With SCAN, we obtain for a neutral bismuth interstitial (Bi_i) in rhombohedral InBi2Te4 (space group R-3m, #166) (calculated in a cell of 28 atoms) a density of states N(E) averaged over approximately E_F ± 0.4 eV of 0.259 states/eV per atom.

With LDA, we obtain for aluminum-site tin (Sn_Al) (site 1 of 3) in monoclinic ordered In0.375Ga0.25Al0.375As (space group Cm, #8) (substitution level 1/9) (remark: doubtful: it includes the strain energy of another functional's geometry) an energy of substitution of 1.4 eV.

With HSE, we obtain for the (010) surface of Sr2PdCuAs4 (space group Amm2) (11.0 Å film) an E_vac − E_F of 3.8 eV.

Calculations on a neutral zinc vacancy (V_Zn) in tetragonal ordered Mg0.5Zn0.5S (space group I-42d, #122) (pure-element reservoirs, 32-atom supercell) with LDA (remark: doubtful: it includes the strain energy of another functional's geometry) yield a defect formation energy of 4.7 eV.

With HSEsol, we obtain for Na substituting for Ba in Ba2OsInO6 (space group Fm-3m) (1 in 6) (remark: not the ground state) a calculated widest band gap in the vicinity of the Fermi level of 1.434 eV, a calculated HOMO-LUMO gap of 0.000 eV, a total spin moment per cell of 8 μB and a largest local magnetic moment (spin contribution) of 1.581 μB.

Calculations on rhodium-site ruthenium (Ru_Rh) in tetragonal ScRhCu2 (space group P4/mmm, #123) (substitution level 1/8) with HSE yield a density of states N(E) averaged over approximately E_F ± 0.4 eV of 0.141 states/eV per atom.

Calculations on a film with its surfaces parallel to the (11-20) planes of ScPdSi (~11 Å thick, indexed on the ordered crystal's axes, outermost Pd replaced by Ag) with GGA-PBEsol yield a density of states N(E) averaged over approximately E_F ± 0.2 eV of 0.634 states/eV per atom.

Calculations on Hf8Al (space group I4/mmm) with optB88-vdW yield a calculated VBM–CBM gap of 0.0 eV.